Simulation summary

crystal	space group	theory	result
YbIrF₇	P2₁, no. 4	HSE06 hybrid DFT	theoretical band gap 2.17 eV
CsKSb₂O₄	C2, no. 5	r2SCAN meta-GGA	Cs 5p orbital occupancy per atom 5.9; occupied Cs 5p band center relative to the valence band maximum -7.74 eV; K 3p orbital occupancy per atom 6.0; occupied K 3p band center relative to the valence band maximum -13.27 eV; Sb 5s orbital occupancy per atom 1.4; occupied Sb 5s band center relative to the valence band maximum -6.66 eV
Ag₂HgSiTe₄	I4̄2m, no. 121	r2SCAN+rVV10	B0 48 GPa
BaSrZr₂O₆	P4/mmm, no. 123	r2SCAN meta-GGA	V/N 14.6 Å3/atom
Ag₃Sn₂Si₃P₆	I4̄3m, no. 217	r2SCAN meta-GGA	ratio of bulk to shear moduli (K/G) 1.96; longitudinal sound velocity vL 5.11 km s⁻¹; transverse wave speed cT 2.82 km s⁻¹; vm 3.14 km s⁻¹; characteristic Debye temperature Θ 344 K; minimum phonon thermal conductivity 0.81 W/m-K
BaIn₂SnBr₆	R3, no. 146	r2SCAN+rVV10	V/N 34.6 Å3/atom
Hf2TiInN	P4/mmm	r2SCAN meta-GGA	reflectivity at 450 nm 53 %; reflectivity at 550 nm 48 %; reflectivity at 633 nm 45 %; reflectivity at 650 nm 47 %
CsZn₂UCl₈	R3̄, no. 148	r2SCAN+U	CBM effective mass 2.40 m_e
C19H14Cl2O3	P21	r2SCAN+rVV10	electron density-of-states effective mass 7.3 m_e; Nc at 300 K 4.9e+20 per cm³; CB1–CB2 separation 0.00 eV; valence band DOS mass 16 m_e; effective density of states at the valence band edge at 300 K 1.7e+21 per cm³; splitting of the top two valence bands 0.00 eV
CrCoIr2	Pmm2	r2SCAN meta-GGA	reflectivity at 450 nm 64 %; reflectivity at 550 nm 65 %; reflectivity at 633 nm 67 %; reflectivity at 650 nm 67 %
Hf3IrZn2	P-3m1	r2SCAN meta-GGA	mean net atomic charge of Hf from Bader analysis 1.40 e; mean net atomic charge of Ir from Bader analysis -2.49 e; mean net atomic charge of Zn from Bader analysis -0.85 e
Nb₄Ru₇Ge₆	Im3̄m, no. 229	r2SCAN meta-GGA	Ge 4p orbital occupancy per atom 2.8; mean energy of the filled germanium 4p states measured from the Fermi level -4.06 eV